According to HSE06 on r2SCAN geometries, an In atom (bonded to 4 O at 2.02 to 2.08 Å) in amorphous InGaZnO4 quenched at 270 K/ps (defect-free, melt-quenched sample 7) (remark: such values missed their lab check, which had only other elements; a learned potential made the glass) has a quadrupole coupling constant C_Q of ¹¹⁵In of 225 MHz.